DFT results

Within r2SCAN molecular dynamics, the recoil ejection of Cl from the surface of (100) silicon substrate, originally bare with buckled dimers in a p(2×2) pattern, that has taken up 5.1 × 10¹⁴ HCl/cm² (outward normal impulse on an outermost chlorine atom bound to 1 surface silicon atom, 1.18 nm² simulation cell at 0 K) (remark: not checked against measurements) is found to have an outward kinetic energy left to the Cl once it has escaped (estimated after a recoil of 5.14 eV) of 0.13 eV and an outward kinetic energy left to the Cl once it has escaped (estimated after a recoil of 6.172 eV) of 1.41 eV.